the reaction [Rh(NH₃)(H₂O)₅]³⁺ + NH₃ ⇌ [Rh(NH₃)₂(H₂O)₄]³⁺ + H₂O in aqueous solution was studied in DLPNO-CCSD(T)/CBS//B3LYP-D4 plus ωB97M-V/SMD solvation with no outer waters (remark: the same calculation in ωB97M-V/SMD missed its lab check; the method's mean absolute error on like measurements is 9.5 log units), where its log K for binding at 25 °C equals 15.5.
Within r²SCAN, an O atom (bonded to 2 In, 1 Ga and 1 Zn; 3.06 Å from the defect) at an O vacancy holding one H (charge +1; as H on metal; the missing O was bonded to 1 In and 3 Zn; nearest metals Zn at 1.9 Å, Zn at 2.3 Å, Zn at 2.5 Å, In at 2.8 Å and Zn at 3.8 Å) in amorphous 2:1:2 indium-gallium-zinc oxide (remark: such values missed their lab check; a learned potential made the glass) is found to have a ¹⁷O QCC (C_Q) of -2.03 MHz and an asymmetry parameter η of the electric field gradient tensor of 0.30.
Within r²SCAN, interstitial Li at the P core of the perfect 60° dislocation in indium monophosphide (InP) (space group F4̄3m, cubic) (Burgers vector 1/2⟨110⟩, line along ⟨110⟩, glide plane (111), core structure: glide set, with a 5/7 ring and a single period, one defect per 16.7 Å of line) is found to have a distance between lithium and its closest atom in the bulk, charge +1 of 2.54 Å and a net charge on the lithium atom from Löwdin population analysis, for the bulk defect with total charge +1 of 0.75 e.
aqueous-phase [Hf(C₅HF₆O₂)(OH)₃(H₂O)] (distorted octahedral, singlet, ligand bound by 2 carbonyl O; ligand, in any protonation state: hexafluoroacetylacetonate) was studied in B3LYP-D4/C-PCM with no outer waters, where its maximum harmonic frequency ω_max equals 3848 cm-1.
Rh_Hf in hafnium zirconate (HfZrO₄) (space group Pc, monoclinic) (spin state with total moment 0 μB for defect charge -3 and 1 μB for defect charge -4, metastable form of the defect at charge -3) was studied in r²SCAN (remark: it has rearranged away from the named sites; one charge is never the lowest (negative U); the host also self-traps holes; such values missed their lab check), where its PL FWHM (0 K, hole capture, initial charge -4) equals 0.46 eV.
Within rev-vdW-DF2, SiHCl₃/TaSi₂(101̄2) (Si-terminated, Si precoverage 7.9 nm⁻²) (supercell area of 1.53 nm²) is found to have a Bader net charge Q_ads of -0.06 e, a change in work function due to adsorption of 0.11 eV and a wavenumber of the stiffest harmonic adsorbate mode of 2206 cm-1.
a Si dangling bond (backed by three C) with N in place of the Si near the interface of Al2O3 on 4H-SiC(0001) (0.9 Å into the 4H-SiC from interface 1, the Si face, (0001), of 4H-SiC against Al2O3) was studied in HSE (remark: one site in one model; shallow levels aren't counted), where its q at EF = E_CBM (4H-SiC) equals 0.00 e.
Within GGA-PBEsol, randomly placed W atoms on Al sites in ruthenium monoaluminide (RuAl) (space group Pm3̄m, cubic) (concentration 24% on the aluminum sublattice, 11.8 per 100 sites overall) is found to have a smallest nearest-neighbour separation between tungsten atoms of 3.01 Å, a minimum interatomic distance r_min for W-Al pairs of 2.86 Å, a minimum interatomic distance r_min for W-Ru pairs of 2.47 Å, a smallest nearest-neighbour separation between aluminum atoms of 2.89 Å, a minimum interatomic distance r_min for Al-Ru pairs of 2.53 Å and a smallest nearest-neighbour separation between ruthenium atoms of 2.94 Å.